Computed values

[DFT (r2SCAN)] ZrRuFeSn (space group F-43m): lowest ω_opt(Γ) (< 0 if imaginary) = 194.2 cm⁻¹
[MS0] GaSc3N (space group Pm-3m, #221): mean density of states in a window of roughly ±0.2 eV centred on EF = 0.451 states/eV per atom
[DFT (r2SCAN)] K4H4TeS3 (space group P1, #1): conduction-band effective mass = 0.41 m0
[r2SCAN+D3(BJ)] Mg6ZrO8 (space group Fm-3m): lowest ω_opt(Γ) (< 0 if imaginary) = 166.1 cm⁻¹, mean electronic dielectric constant ε∞ = 3.192, n_avg (long-wavelength limit, mean over directions) = 1.787, birefringence n∥ − n⊥ relative to the optic axis = 0.000